DFT results

B2 TiOs, (110) slab | r2SCAN meta-GGA | adsorption energy of whole N2 in r2SCAN -1.51 eV